According to r²SCAN+rVV10, TbSmGeCl2 (P3m1, no. 156) has a ΔH_f of -1.96 eV atom⁻¹.
At the r²SCAN level, Y2La2Ca (P4/mbm, no. 127) shows a cell volume per atom of 36.9 Å^3/atom.
According to GW (G0W0 from r²SCAN), Hf7Ba2O16 (R-3, no. 148) has a theoretical minimum direct band gap of 6.38 eV, a quasiparticle renormalization factor Z at the VBM of 0.77, a QP renormalization factor Z_CBM of 0.84, a theoretical band-gap energy (incl. SOC) of 6.11 eV and a theoretical minimum direct band gap with spin-orbit coupling of 6.37 eV.
According to r²SCAN+rVV10, YCaBa2Se4 (P2/m, no. 10) has a Ba 5p electron count per atom (filled states) of 6.0, a band center ε_5p − E_F of occupied Ba states of -14.51 eV, an Y 4d electron count per atom (filled states) of 2.0, a Se 4p electron count per atom (filled states) of 5.2 and a band center ε_4p − E_F of occupied Se states of -4.07 eV.
According to HSE06, Mn3Mg2La5O15 (P-1, no. 2) has a theoretical band-gap energy of 1.30 eV.
At the r²SCAN level, Na2ErSbS4 (P2/m) shows a cell volume per atom of 22.5 Å^3/atom.
At the r²SCAN level, PtIrLa (Imma, no. 74) shows a Pt 5d electron count per atom (filled states) of 8.8 and a band center ε_5d − E_F of occupied Pt states of -3.77 eV.
At the r²SCAN level, ZnNaO (C2/m, no. 12) shows an E(VB) − E(VB−1) of 1.44 eV.